Calculated properties

1. Ni5Ga3Sn2 (Cmcm), r2SCAN structure, axes a < c < b: PBEsol + Boltzmann transport with a constant mean free path (remark: the same calculation in r2SCAN missed its lab check; so anisotropic that a polycrystal's value can lie far from the mean) ordinary Hall coefficient for B ∥ a and ωcτ ≪ 1 at 295 K (RH < 0 for electrons) 2.87 ×10⁻¹⁰ m³/C, ordinary Hall effect (OHE) coefficient in a weak b-axis magnetic field at 295 K (negative for electrons) 0.141 ×10⁻¹⁰ m³/C, initial slope dρ_H/dB of the ordinary Hall resistivity at 295 K for B ∥ c (negative if electron-like) 0.332 ×10⁻¹⁰ m³/C, direction-averaged ordinary low-field Hall coefficient RH at 295 K (negative for electrons) 1.12 ×10⁻¹⁰ m³/C
2. β-Si3N4(0001) surface terminated with 6.0 OH nm⁻² and 6.0 NH nm⁻², reaction OH* + aniline → NHPh* + H2O, 1.50 nm² surface unit cell: rev-vdW-DF2//r2SCAN+rVV10 (remark: not checked against measurements; the slab has a lower form) energy of the adsorbed products relative to the separated reactants 0.41 eV, reaction energy to the fully separated products, referenced to the separated reactants 0.87 eV, overall reaction energy, separated reactants to separated products (annealed surface) 0.44 eV, energy required to desorb the gaseous product 0.45 eV
3. NH3-induced splitting of Hf(OH)3-OHf(OH)3 (HfO2 model cluster) at its Hf–O bond under aqueous conditions, pathway with the entering group first bound to the metal, at 1 M etchant with 3 more explicit waters: ωB97M-V/C-PCM//B3LYP-D4 (remark: this method missed its lab check; the metal has fewer neighbors than in many solids, so may react far more easily than its film; the metal may hold too few waters; ωB97M-V's barriers on metals are below measured ones; forms with a further bridge, which can be much lower, were left out) ΔG‡ at 25 °C (maximum rise in G from the reactants or any prior minimum) 79.0 kJ mol⁻¹, log10(k_Eyring/s⁻¹) per bond at 25 °C with 1 mol/L etchant -1.0
4. clean Cu(111) surface, tricarbonyl(2,3-dimethylbutadiene)ruthenium adsorbed on a full inhibitor layer of pyridine (bound by pyridine → C5H4N* + ½ H2; 4.7 per nm²), 1.48 nm² surface unit cell: r2SCAN+rVV10 (remark: not checked against measurements) adsorption energy for molecular (undissociated) adsorption, negative if favourable -0.52 eV
5. clean Mo(110) surface, reaction MoO2Cl2 → MoO2Cl* + Cl* at a full inhibitor layer of trichloro(propyl)silane (bound by Si(nPr)Cl3 → SiC3H7* + 3 Cl*; 2.0 per nm²), 1.54 nm² surface unit cell: optB88-vdW//r2SCAN+rVV10 (remark: not checked against measurements; the inhibitors move aside, over an unknown barrier) energy of the adsorbed products relative to the separated reactants -1.21 eV
6. reaction Ni(CH2CHCH2)(Cp)* → Ni(CH2CHCH)(Cp)* + H* on Ni/Si-terminated NiSi(111): r2SCAN+rVV10//rev-vdW-DF2 (remark: this method puts whole depositions too far uphill) reaction energy relative to isolated adsorbed species, without coadsorbate interactions -1.83 eV
7. La2O3 (P-3m1, #164), A-type structure, in tension along [10-10], other stresses relaxed: PBEsol true tensile stress at 15% strain 9.14 GPa, true tensile stress at 17.5% strain 10.2 GPa, true tensile stress at 20% strain 11.3 GPa, true tensile stress at 22.5% strain 12.0 GPa, true tensile stress at 23.8% strain 12.1 GPa, true tensile stress at 25% strain 12.1 GPa
8. monoclinic HfO2, H_i-C_O pair, on O bonded to 3 Hf at 2.08 Å on average, magnetization 0 μB per cell at charge +3 and 1 μB per cell at charge +2, not the lowest-energy form at charge +3: HISS (remark: it has rearranged away from the named sites; one charge is never the lowest (negative U); from an extrapolated curve; such values missed their lab check) relaxation energy in charge state +2, from the equilibrium geometry of charge state +3 4.34 eV
9. GaN (P6_3mc, #186), wurtzite phase, under pure shear stress on the (11-20) plane in the [0001] direction: r2SCAN (remark: not checked against measurements; approximate; only a few wavevectors were tested) ideal strength (true stress, limited by elastic instability) 27.2 GPa, γ_eng at first instability 31.7 %
10. surface reaction N(CH3)2(a) → CH3NCH2(a) + H(a) on the Si termination of HfSi(210) (unit cell axes b < c < a): harmonic transition-state theory on r2SCAN+rVV10//rev-vdW-DF2 (remark: the same calculation in rev-vdW-DF2 missed its lab check on barriers) log₁₀ of the forward rate constant kf (s⁻¹) at 200 °C 3.5, log₁₀ of the forward rate constant kf (s⁻¹) at 300 °C 5.0, log₁₀ of the forward rate constant kf (s⁻¹) at 400 °C 6.0, log10 of the reverse rate coefficient in s⁻¹ per surface site at 300 °C, for unit coverages of the reacting species 7.1
11. (101) face of alpha-cristobalite SiO2 carrying 4.9 hydroxyls per square nanometre as single silanols, surface O atom (bonded to Si, and to Hf of the adsorbate; 0.3 Å below the adsorbate-free surface's top heavy atom) beside the adsorbed product of the step O-HfCl3* + MeOH → O-HfCl2(OMe)* + HCl (earlier: HfCl4 binds at O-H and loses Cl as HCl), 0.61 nm⁻² coverage: HSE06 ΔSCF on r2SCAN+rVV10 geometries (remark: its lab check passed, but had no case like this; the product may have lower forms) O 1s XPS peak position on a binding-energy scale zeroed at the adsorbate-free surface's vacuum level and calibrated with one measured line 537.09 eV, ΔBE(O 1s) vs. the substrate peak -0.86 eV
12. one As atom filling a single Al vacancy in the top atomic layer of the Al-terminated (100) facet of RuAl: r2SCAN+rVV10 on rescaled rev-vdW-DF2 geometries (remark: the same calculation in rev-vdW-DF2 missed its lab check on pure metals) E_subst for As replacing Al, with μ(As) = E(AsH3, gas) − (3/2)E(H2, gas) and μ(Al) = E(solid Al) per atom -0.44 eV, segregation energy relative to the equivalent site 5.8 Å below the surface (negative if this site is favored) -0.38 eV
13. low-density amorphous InGaZnO4 (5.24 g/cm³), O atom (bonded to 3 In; 3.81 Å from the defect) at an O vacancy holding one H (charge +1; as H on metal; the missing O was bonded to 1 In, 1 Ga and 1 Zn; nearest metals Zn at 1.9 Å, In at 2.2 Å, Zn at 2.7 Å, Ga at 2.9 Å and In at 3.2 Å): r2SCAN (remark: such values missed their lab check; a learned potential made the glass) ¹⁷O C_Q 4.61 MHz, asymmetry parameter of the nuclear quadrupole interaction 0.66
14. monoclinic (P21/c) Hf0.5Zr0.5O2 with Gd on 6.25% of the cation sites, Ti on 3.12% of the cation sites and compensating vacancies on 1.56% of the O sites, stress-free, one quasi-random Zr15Hf14Gd2TiO63 cell: LDA (remark: not checked against measurements) smallest pseudocubic lattice constant 5.098 Å, intermediate pseudocubic lattice parameter 5.169 Å, maximum pseudocubic lattice parameter 5.236 Å
15. gas-phase reaction Mg(mmp)2 → Mg(mmp) + mmp, mmp: 1-methoxy-2-methyl-2-propoxo: CCSD(T)//PBE0-D3(BJ) (remark: not checked against measurements) bond dissociation enthalpy at 298 K 501.9 kJ mol⁻¹
16. hydrogen interstitial defect in amorphous In-Ga-Zn oxide of metal composition In:Ga:Zn = 3:1:2, EF at CBM, ½H2 as reference state, 168-atom structure no. 2: HISS (remark: a learned potential made the glass; not checked against measurements; includes a lasting rearrangement of the glass) energy of formation at the most favourable site as a hydroxyl group with two neighbouring trapped electrons (charge -1) 0.03 eV